compound	system	functional	magnetic moment per atom [Bohr magnetons per atom]
Y6MnSn2	(10-10) film, about 14 Å thick (on the ordered crystal's own axes), with Ge for the outermost Sn	PBEsol	0.00